| crystal | system | method | remark | log10 of the equilibrium constant at 25 °C |
|---|---|---|---|---|
| the aqueous equilibrium [NbO(OH)4(H2O)]⁻ + C3H4O4 ⇌ [NbO(C3H2O4)(OH)2(H2O)]⁻ + 2 H2O | ligand, in any protonation state: malonate | ωB97M-V/SMD//B3LYP-D4 with 12 explicit outer waters plus a DLPNO-CCSD(T) correction found without them | not checked against measurements, and ωB97M-V/SMD's mean absolute error on binding constants is 1.8 log units | 11.0 |